Within r2SCAN-D4//ωB97X-D3(BJ), the gas-phase ion-pair formation e⁻ + AsF2Cl → AsFCl⁺ + F⁻ + e⁻ (remark: not checked against measurements) is found to have a thermodynamic threshold energy at 0 K of 10.31 eV.
Within B2GP-PLYP-D3(BJ)//ωB97X-D3(BJ), the reaction SnBrI3(g) + e⁻ → SnBrI2(g) + I⁻(g) (remark: not checked against measurements) is found to have a thermodynamic threshold energy at 0 K of -0.60 eV.
Within ωB97M-V//ωB97X-D3(BJ), the gas-phase dissociative ionization e⁻ + SiPhF2 → SiPhF⁺ + F + 2 e⁻ (remark: not checked against measurements) is found to have a thermodynamic threshold energy at 0 K of 13.29 eV.
the gas-phase ion-pair formation e⁻ + HfOBr → HfBr⁺ + O⁻ + e⁻ was studied in ωB97M-V//ωB97X-D3(BJ) (remark: not checked against measurements; spin-contaminated), where its thermodynamic threshold energy at 0 K equals 12.82 eV.